Task: estimate the r2SCAN meta-GGA result for an Au3 In3 Sr1(001) slab (Pmmn).
Answer: surface energy 0.78 J/m2

Task: estimate the r2SCAN meta-GGA result for a Bi2 Ir1 O6(101) slab (P4_2/mnm).
Answer: surface energy 0.52 J/m2

Task: estimate the r²SCAN+rVV10 result for a Bi3 O6 Sc1(10-10) slab (R-3).
Answer: surface energy 0.59 J/m2

Task: estimate the r²SCAN+rVV10 result for an Al1 Ca1 Nd1 O4(010) slab (Cmcm).
Answer: surface energy 1.35 J/m2

Q: What does r2SCAN meta-GGA give for an Al4 Ba1 O7(31-1) slab (C2/c)?
A: The surface energy is 1.23 J/m2.

Q: What does r2SCAN meta-GGA give for an Au2 Mg7 Pt2(011) slab (Imm2)?
A: The surface energy is 0.97 J/m2.

Task: estimate the r2SCAN meta-GGA result for a Ge1 Pd1 Sm1(201) slab (Pnma).
Answer: surface energy 1.25 J/m2

Task: estimate the r²SCAN+rVV10 result for an ordered CdTe0.2S0.8(121) slab (I-4).
Answer: surface energy 0.67 J/m2

Task: estimate the r2SCAN meta-GGA result for a CsCl-type LiAg(210) slab (Pm-3m).
Answer: surface energy 0.78 J/m2

Task: estimate the r2SCAN meta-GGA result for a Pt1 Si1 Sr1(10-11) slab (P-6m2).
Answer: surface energy 0.85 J/m2

Task: estimate the r2SCAN meta-GGA result for a Hf1 N4 Y3(101) slab (C2/m).
Answer: surface energy 1.26 J/m2

Task: estimate the r²SCAN+rVV10 result for a Br2 Cu1 Rb1(011) slab (Cmcm).
Answer: surface energy 0.24 J/m2

Q: What does r2SCAN meta-GGA give for the (001) surface of Cu2HgSiS4 (I-42m) (remark: may be polar)?
A: The surface energy is 1.17 J/m2.

Task: estimate the r2SCAN meta-GGA result for an Al1 B2 Sc2(041) slab (Cmmm).
Answer: surface energy 1.79 J/m2

Q: What does r²SCAN+rVV10 give for the (011) surface of GaPSe2S2 (P222) (remark: may be polar)?
A: The surface energy is 0.38 J/m2.

Q: What does r2SCAN meta-GGA give for a Co2 Fe8 Ga1(20-1) slab (C2/m)?
A: The surface energy is 2.34 J/m2.

Task: estimate the r2SCAN meta-GGA result for a Fe2 Ga3(10-10) slab (P-3m1).
Answer: surface energy 1.45 J/m2

Task: estimate the r2SCAN meta-GGA result for a Fe7 Pt6(11-23) slab (R-3m).
Answer: surface energy 2.00 J/m2

Task: estimate the r2SCAN meta-GGA result for a Ba4 O1 P2(010) slab (P2_1/c).
Answer: surface energy 0.49 J/m2

Q: What does r2SCAN meta-GGA give for the (110) surface of Ga2SbP (P-4m2)?
A: The surface energy is 0.77 J/m2.

Task: estimate the r2SCAN meta-GGA result for an ordered Hg0.25Zn0.75Se(230) slab (Pmn2_1).
Answer: surface energy 0.30 J/m2

Task: estimate the r2SCAN meta-GGA result for a Co4 Ga1 Ge3(01-12) slab (R3).
Answer: surface energy 1.41 J/m2

Q: What does r2SCAN meta-GGA give for a Ru2 Ta1(111) slab (Pnma)?
A: The surface energy is 2.96 J/m2.

Task: estimate the r2SCAN meta-GGA result for the (41-56) surface of LiMg8Au6 (R-3).
Answer: surface energy 0.91 J/m2

Q: What does r2SCAN meta-GGA give for a Hg1 Rb2 Se4 Sn1(110) slab (I-42m)?
A: The surface energy is 0.20 J/m2.

Task: estimate the r2SCAN meta-GGA result for a Nb1 O4 Rb1 Tl2(001) slab (Imm2).
Answer: surface energy 0.31 J/m2

Task: estimate the r2SCAN meta-GGA result for a P3 Sr1(011) slab (C2/m).
Answer: surface energy 0.64 J/m2

Task: estimate the r²SCAN+U+rVV10 result for a nickel arsenate(130) slab (Cmce).
Answer: surface energy 1.44 J/m2

Task: estimate the r2SCAN meta-GGA result for the (211) surface of GeSi7 (P-43m).
Answer: surface energy 1.53 J/m2

Q: What does r2SCAN meta-GGA give for a Cu1 Li1 Te3 Zr1(10-1) slab (C2/m)?
A: The surface energy is 0.17 J/m2.

Task: estimate the r²SCAN+rVV10 result for a Cd1 N2 Si1(210) slab (Pna2_1).
Answer: surface energy 2.05 J/m2

Q: What does r2SCAN meta-GGA give for an Ag1 La1 Te2(11-1) slab (P2_1/c)?
A: The surface energy is 0.38 J/m2.